Ge, substitutional Al dopant next to a substitutional P dopant, at the measured lattice, charge 0; r²SCAN (remark: such values missed their lab check; one k-point can split like atoms by about 0.3 eV); initial-state Ge 2p binding-energy shift from the perfect crystal (mean over 3 atoms 3.0 Å from the defect's centre): 0.42 eV; initial-state Ge 2p binding-energy shift from the perfect crystal (mean over 3 atoms 3.1 Å from the defect's centre): -0.46 eV; initial-state Ge 2p binding-energy shift from the perfect crystal (mean over 5 atoms 4.1 Å from the defect's centre): 0.08 eV; initial-state Ge 2p binding-energy shift from the perfect crystal (mean over 3 atoms 5.0 Å from the defect's centre): 0.08 eV